Simulation summary

Q: What does a calculation of effective masses (r2SCAN on HSE06's structure, without spin-orbit coupling) give for MgZn<sub>2</sub>S<sub>3</sub> (Cmc2<sub>1</sub>, #36)?
A: The density-of-states mass of the electrons is 0.23 mₑ, the density-of-states mass of the holes is 2.35 mₑ, the mean hole mass is 1.45 mₑ, the electrons' least distance to the next band, among the states near their edge is 0.86 eV, the electron mass in the lightest direction is 0.22 mₑ and the electron mass in the heaviest direction is 0.25 mₑ.

Task: estimate the r2SCAN result for PbB<sub>2</sub>Se<sub>4</sub> (I422, #97).
Answer: density-of-states mass of the electrons 1.41 mₑ, density-of-states mass of the holes 1.60 mₑ, electrons' least distance to the next band, among the states near their edge 0.31 eV, electron mass in the lightest direction 0.34 mₑ, electron mass in the heaviest direction 1.21 mₑ and distance from the electrons' edge to the other spin's 0.00 eV

Task: estimate the a calculation of effective masses (r2SCAN on HSE06's structure, without spin-orbit coupling) result for AlTaO<sub>3</sub> (C2/m, #12).
Answer: density-of-states mass of the electrons 1.33 mₑ, density-of-states mass of the holes 3.70 mₑ, mean hole mass 1.47 mₑ, electrons' least distance to the next band, among the states near their edge 0.34 eV, electron mass in the lightest direction 0.70 mₑ and electron mass in the heaviest direction 3.02 mₑ

Q: What does r2SCAN+rVV10, without spin-orbit coupling, at 300 K give for CaGeSe<sub>2</sub> (P2<sub>1</sub>/c, #14)?
A: The density-of-states mass of the electrons is 0.49 mₑ and the density-of-states mass of the holes is 0.39 mₑ.

Task: estimate the r2SCAN+rVV10 result for InGaSe3 (P61).
Answer: density-of-states mass of the electrons 0.17 mₑ, density-of-states mass of the holes 4.56 mₑ, electrons' least distance to the next band, among the states near their edge 0.32 eV, electron mass in the lightest direction 0.17 mₑ, electron mass in the heaviest direction 0.19 mₑ and distance from the electrons' edge to the other spin's 0.00 eV

Q: What does r2SCAN+rVV10 give for CdSiAsP (I2<sub>1</sub>2<sub>1</sub>2<sub>1</sub>, #24)?
A: The density-of-states mass of the electrons is 0.36 mₑ, the density-of-states mass of the holes is 0.39 mₑ, the electrons' least distance to the next band, among the states near their edge is 0.42 eV, the electron mass in the lightest direction is 0.29 mₑ, the electron mass in the heaviest direction is 0.56 mₑ and the distance from the electrons' edge to the other spin's is 0.00 eV.

Task: estimate the r2SCAN+rVV10 result for CuAlTe<sub>2</sub> (I-42d, #122).
Answer: density-of-states mass of the electrons 1.13 mₑ, density-of-states mass of the holes 0.74 mₑ, electrons' least distance to the next band, among the states near their edge 0.00 eV, electron mass in the lightest direction 0.37 mₑ, electron mass in the heaviest direction 0.43 mₑ and distance from the electrons' edge to the other spin's 0.00 eV

Q: What does r2SCAN give for KCu<sub>2</sub>VS<sub>4</sub> (Ama2, #40)?
A: The density-of-states mass of the electrons is 5.57 mₑ, the density-of-states mass of the holes is 2.44 mₑ, the electrons' least distance to the next band, among the states near their edge is 0.00 eV, the electron mass in the lightest direction is 2.59 mₑ, the electron mass in the heaviest direction is 11.51 mₑ and the distance from the electrons' edge to the other spin's is 0.00 eV.

Q: What does r2SCAN+rVV10 give for Ca<sub>2</sub>GeO<sub>4</sub> (Fd-3m, #227)?
A: The density-of-states mass of the electrons is 0.43 mₑ, the density-of-states mass of the holes is 14.60 mₑ, the electrons' least distance to the next band, among the states near their edge is 2.94 eV, the electron mass in the lightest direction is 0.44 mₑ, the electron mass in the heaviest direction is 0.44 mₑ and the distance from the electrons' edge to the other spin's is 0.00 eV.

Q: What does a calculation of effective masses (r2SCAN on HSE06's structure, without spin-orbit coupling) give for NaNd<sub>3</sub>GeS<sub>7</sub> (P6<sub>3</sub>, #173)?
A: The density-of-states mass of the electrons is 1.53 mₑ, the density-of-states mass of the holes is 2.56 mₑ, the mean hole mass is 1.60 mₑ, the electrons' least distance to the next band, among the states near their edge is 0.31 eV, the electron mass in the lightest direction is 0.59 mₑ and the electron mass in the heaviest direction is 1.36 mₑ.

Task: estimate the r2SCAN+rVV10 result for LuYO<sub>3</sub> (Pnma, #62).
Answer: density-of-states mass of the electrons 0.51 mₑ, density-of-states mass of the holes 1.43 mₑ, electrons' least distance to the next band, among the states near their edge 0.52 eV, electron mass in the lightest direction 0.46 mₑ, electron mass in the heaviest direction 0.65 mₑ and distance from the electrons' edge to the other spin's 0.00 eV

Q: What does r2SCAN+rVV10 give for CaSmAlO4 (I4mm)?
A: The density-of-states mass of the electrons is 0.56 mₑ, the density-of-states mass of the holes is 3.24 mₑ, the electrons' least distance to the next band, among the states near their edge is 1.83 eV, the electron mass in the lightest direction is 0.50 mₑ, the electron mass in the heaviest direction is 0.74 mₑ and the distance from the electrons' edge to the other spin's is 0.00 eV.

Task: estimate the r2SCAN+rVV10 result for beta-NaAlO<sub>2</sub>.
Answer: density-of-states mass of the electrons 0.43 mₑ, density-of-states mass of the holes 9.17 mₑ, electrons' least distance to the next band, among the states near their edge 3.18 eV, electron mass in the lightest direction 0.43 mₑ, electron mass in the heaviest direction 0.44 mₑ and distance from the electrons' edge to the other spin's 0.00 eV

Task: estimate the r2SCAN+rVV10 result for Zn2SiO4-III (Pnma).
Answer: density-of-states mass of the electrons 0.37 mₑ, density-of-states mass of the holes 2.17 mₑ, electrons' least distance to the next band, among the states near their edge 1.71 eV, electron mass in the lightest direction 0.36 mₑ, electron mass in the heaviest direction 0.40 mₑ and distance from the electrons' edge to the other spin's 0.00 eV

Task: estimate the r2SCAN result for CaB<sub>2</sub>C<sub>2</sub> (I4/mcm, #140).
Answer: density-of-states mass of the electrons 1.05 mₑ, density-of-states mass of the holes 1.74 mₑ, electrons' least distance to the next band, among the states near their edge 2.81 eV, electron mass in the lightest direction 0.59 mₑ, electron mass in the heaviest direction 0.61 mₑ and distance from the electrons' edge to the other spin's 0.00 eV

Q: What does a calculation of effective masses (r2SCAN on HSE06's structure, without spin-orbit coupling) give for In<sub>2</sub>SnO<sub>5</sub> (Cmcm, #63)?
A: The density-of-states mass of the electrons is 0.23 mₑ, the density-of-states mass of the holes is 4.74 mₑ, the mean hole mass is 1.96 mₑ, the electrons' least distance to the next band, among the states near their edge is 2.36 eV, the electron mass in the lightest direction is 0.22 mₑ and the electron mass in the heaviest direction is 0.25 mₑ.

Task: estimate the r2SCAN result for SrSc<sub>2</sub>S<sub>4</sub> (Pnma, #62).
Answer: density-of-states mass of the electrons 0.78 mₑ, density-of-states mass of the holes 1.25 mₑ, electrons' least distance to the next band, among the states near their edge 0.18 eV, electron mass in the lightest direction 0.36 mₑ, electron mass in the heaviest direction 1.48 mₑ and distance from the electrons' edge to the other spin's 0.00 eV

Q: What does r2SCAN give for Cu<sub>2</sub>InBSe<sub>4</sub> (I-4, #82)?
A: The density-of-states mass of the electrons is 0.12 mₑ, the density-of-states mass of the holes is 3.75 mₑ, the electrons' least distance to the next band, among the states near their edge is 1.15 eV, the electron mass in the lightest direction is 0.12 mₑ, the electron mass in the heaviest direction is 0.15 mₑ and the distance from the electrons' edge to the other spin's is 0.00 eV.

Task: estimate the r2SCAN+rVV10 result for Ba2PrRuO6 (C2/m).
Answer: density-of-states mass of the electrons 1.55 mₑ, density-of-states mass of the holes 4.74 mₑ, electrons' least distance to the next band, among the states near their edge 0.45 eV, electron mass in the lightest direction 0.59 mₑ, electron mass in the heaviest direction 1.16 mₑ and distance from the electrons' edge to the other spin's 0.00 eV

Task: estimate the r2SCAN+rVV10, without spin-orbit coupling, at 300 K result for Mg<sub>2</sub>ZnS<sub>3</sub> (Cc, #9).
Answer: density-of-states mass of the electrons 0.26 mₑ and density-of-states mass of the holes 3.23 mₑ

Task: estimate the a calculation of effective masses (r2SCAN on HSE06's structure, without spin-orbit coupling) result for AgPtPS<sub>2</sub> (Cmc2<sub>1</sub>, #36).
Answer: density-of-states mass of the electrons 0.53 mₑ, density-of-states mass of the holes 0.64 mₑ, mean hole mass 0.55 mₑ, electrons' least distance to the next band, among the states near their edge 0.31 eV, electron mass in the lightest direction 0.26 mₑ and electron mass in the heaviest direction 0.53 mₑ

Task: estimate the r2SCAN result for MgCd<sub>3</sub>S<sub>4</sub> (P-43m, #215).
Answer: density-of-states mass of the electrons 0.20 mₑ, density-of-states mass of the holes 3.19 mₑ, electrons' least distance to the next band, among the states near their edge 1.86 eV, electron mass in the lightest direction 0.21 mₑ, electron mass in the heaviest direction 0.21 mₑ and distance from the electrons' edge to the other spin's 0.00 eV

Q: What does r2SCAN+rVV10, without spin-orbit coupling, at 300 K give for BaAgTeF (P4/nmm)?
A: The density-of-states mass of the electrons is 0.31 mₑ and the density-of-states mass of the holes is 2.45 mₑ.

Task: estimate the r2SCAN+rVV10 result for Dy<sub>3</sub>SbO<sub>3</sub> (C2/m, #12).
Answer: density-of-states mass of the electrons 7.22 mₑ, density-of-states mass of the holes 1.42 mₑ, electrons' least distance to the next band, among the states near their edge 0.26 eV, electron mass in the lightest direction 1.52 mₑ, electron mass in the heaviest direction 9.34 mₑ and distance from the electrons' edge to the other spin's 0.00 eV

Q: What does r2SCAN+rVV10 give for delafossite CuAlO<sub>2</sub> (R-3m, #166)?
A: The density-of-states mass of the electrons is 0.88 mₑ, the density-of-states mass of the holes is 17.41 mₑ, the electrons' least distance to the next band, among the states near their edge is 4.41 eV, the electron mass in the lightest direction is 0.40 mₑ, the electron mass in the heaviest direction is 1.37 mₑ and the distance from the electrons' edge to the other spin's is 0.00 eV.

Task: estimate the r2SCAN+rVV10, without spin-orbit coupling, at 300 K result for MgCdZn<sub>2</sub>Se<sub>4</sub> (I-4, #82).
Answer: density-of-states mass of the electrons 0.15 mₑ and density-of-states mass of the holes 2.15 mₑ

Task: estimate the r2SCAN, at 300 K result for Sr16Ge16O47S (I4/mmm).
Answer: density-of-states mass of the electrons 0.17 mₑ and density-of-states mass of the holes 3.39 mₑ

Task: estimate the r2SCAN result for Al<sub>2</sub>Se<sub>3</sub> (Cc, #9).
Answer: density-of-states mass of the electrons 0.25 mₑ, density-of-states mass of the holes 3.04 mₑ, electrons' least distance to the next band, among the states near their edge 0.43 eV, electron mass in the lightest direction 0.21 mₑ, electron mass in the heaviest direction 0.29 mₑ and distance from the electrons' edge to the other spin's 0.00 eV

Q: What does r2SCAN+rVV10 give for LuGaO<sub>3</sub> (P6<sub>3</sub>cm, #185)?
A: The density-of-states mass of the electrons is 0.37 mₑ, the density-of-states mass of the holes is 15.38 mₑ, the electrons' least distance to the next band, among the states near their edge is 1.08 eV, the electron mass in the lightest direction is 0.36 mₑ, the electron mass in the heaviest direction is 0.40 mₑ and the distance from the electrons' edge to the other spin's is 0.00 eV.

Task: estimate the r2SCAN result for chalcopyrite MgGeP<sub>2</sub>.
Answer: density-of-states mass of the electrons 1.32 mₑ, density-of-states mass of the holes 0.47 mₑ, mean hole mass in r2SCAN 0.48 mₑ, electrons' least distance to the next band, among the states near their edge 0.00 eV, electron mass in the lightest direction 0.40 mₑ and electron mass in the heaviest direction 0.54 mₑ

Task: estimate the r2SCAN+rVV10 result for Bi<sub>2</sub>WO<sub>6</sub> (C2/m, #12).
Answer: density-of-states mass of the electrons 2.93 mₑ, density-of-states mass of the holes 6.35 mₑ, electrons' least distance to the next band, among the states near their edge 0.04 eV, electron mass in the lightest direction 1.14 mₑ, electron mass in the heaviest direction 8.73 mₑ and distance from the electrons' edge to the other spin's 0.00 eV

Q: What does r2SCAN+rVV10 give for Ag<sub>2</sub>Al<sub>2</sub>SeS<sub>3</sub> (C2, #5)?
A: The density-of-states mass of the electrons is 0.23 mₑ, the density-of-states mass of the holes is 4.54 mₑ, the electrons' least distance to the next band, among the states near their edge is 0.68 eV, the electron mass in the lightest direction is 0.22 mₑ, the electron mass in the heaviest direction is 0.24 mₑ and the distance from the electrons' edge to the other spin's is 0.00 eV.